Simulation summary

CoNbB₂(100) surface (Pnma), top layer Nb, then B; r2SCAN; work function 4.15 eV
RhLaP(001) surface (I4₁md), top layer a half-occupied layer of La, then Rh; r2SCAN; work function 2.36 eV
MnCu3 (Pm-3m), (110) surface, ending in MnCu over 2 Cu; r2SCAN; work function 3.79 eV
Al₄Nb₂Y(101) surface (I4/mmm), top layer a half-occupied layer of Y, then Nb; r2SCAN; work function 3.23 eV
V₃Ta₂Si(112̄0) surface (P6₃/mmc), top layer 2 V, then Ta₂VSi; r2SCAN; work function 3.45 eV
Cu₇LaO₁₂(100) surface (Im3̄), top layer LaCu₃O₄, then 2 O; r2SCAN; work function 4.49 eV
Cu₂AgSbTe₄(101) surface (I4̄2m), top layer a half-occupied layer of Te, then Ag; r2SCAN+rVV10; work function 5.08 eV
TaTi₇C₈(100) surface (Fm3̄m), top layer Ti₄C₄, then Ti₃TaC₄; r2SCAN; work function 4.33 eV
GaHf₂Sb₃(100) surface (P4̄m2), top layer HfGaSb, then HfSb₂; r2SCAN; work function 4.22 eV
Rh₄Sc₅Si₁₀(110) surface (P4/mbm), top layer a half-occupied layer of Sc, then 2 Si; r2SCAN; work function 3.79 eV
Mn3Pt (P-4m2), (001) surface, ending in MnPt over Mn; r2SCAN; work function 4.22 eV
TbMn4Al8 (I4/mmm), (110) surface, ending in half a plane of Mn over 2 Al; r2SCAN; work function 4.35 eV